Computed values

| Formula | System | Functional | Shortest Ni–Si interatomic distance [Å] | Shortest Ni–Ti interatomic distance [Å] | QTAIM (Bader) atomic charge of the Ni solute [e] | Dilation normal to the GB plane relative to the clean GB [Å] |
|---|---|---|---|---|---|---|
| Ni-for-Si substitution at the (131) twin boundary of C54-TiSi2 | 2.74 solute atoms per square nanometre, a-axis shortest, c-axis longest | r2SCAN | 2.36 | 2.54 | -0.60 | -0.04 |